TlHCl2 (P21/m), 2D form, 1 layer; r2SCAN+rVV10; heat of formation -0.9 eV atom⁻¹
Ge6SSe3Te2 (P3m1), neutral Ge-site vacancy (site 6 of 6), 36-atom cell, from the pure elements; DFT-r2SCAN; defect formation energy 0.3 eV
Sn3Se2S4, 2D form; DFT-r2SCAN; unit-cell edge length a 6.451 Å; lattice constant b 11.17 Å; average nearest-neighbor distance 2.600 Å; geometric thickness (center to center of the outermost atoms) 3.214 Å; average nearest-neighbor distance around Se (CN = 3) 2.701 Å
Mn4AlSnC2 (P-6m2); SevenNet-0 (machine-learned potential) (remark: not the ground state); bulk elastic modulus 186 GPa